At the r2SCAN level, rhombohedral CdY2PbO6 [No. 146] shows a computed band gap of 1.97 eV.
According to HSE06+D3(BJ), tetragonal FeS (ferrous sulfide) [No. 129] (-1% strain applied along the [100] axis) has a computed band gap of 0.00 eV. In experiments on FeS (P-62c), the band gap is 0.1 eV (p-type).
According to HSE06, Cd4Hg2S3TeSe2 [Cm] has a computed band gap of 0.72 eV.
At the LDA level, zinc-blende ZnSe [F-43m] (+3.38% shear strain between [110] and [001]) shows a computed band gap of 0.94 eV. Experimentally, unstrained ZnSe (F-43m) has a band gap of 2.58 eV (298 K).